First-principles data

monoclinic HfO2 (space group P21/c), Mg on Hf's site, charge -2, C1 symmetry | RPBE at r2SCAN's lattice | mean Mg–O distance (defect Mg to 2 O neighbours) 2.049 angstrom